DFT results

Ba3Cu4Al2 (C2/m) by r²SCAN → real relative permittivity (n² − k²) at 633 nm -5.6, imaginary part of the dielectric function at 633 nm 12